r2SCAN gives CrNiAs (Pnma) a nearest-neighbour bond length d(Ni–As) of 2.32 Å and a nearest-neighbour bond length d(Cr–As) of 2.53 Å.
r2SCAN gives PtScF6 (P-1) a Pt spin moment magnitude (with SOC) of 0.54 μ_B.